Calculated properties

formula  symmetry  functional  result
NaP3Ru3  I4/mmm, #139  r2SCAN+rVV10  net spin moment 0.00 μ_B/atom
Li5TaO5  I-4  r2SCANh  computed minimum direct energy gap 5.57 eV; D_calc 5.02 g/cm^3; energy relative to competing phases 53 meV per atom
CoCuF6Rb  Cc, #9  r2SCAN+U  cell volume per atom 14.9 A^3/atom
CsCuF4  P4/mmm, #123  r²SCAN  D_calc 4.78 g/cm^3; cohesive energy per atom 3.55 eV atom⁻¹